Calculated properties

Formula  Symmetry  Theory  Cell volume per atom [Å^3/atom]
Nb<sub>6</sub>WAl  No. 38  r2SCAN meta-GGA  17